Formula  Symmetry  Functional  G_H [GPa]  Hill-averaged Young's modulus [GPa]  C11 [GPa]  C12 [GPa]  C13 [GPa]  C33 [GPa]
BaSr2Y4O9  R3  DFT-PBEsol  48.72  128.3  198.8  97.41  61.46  209.8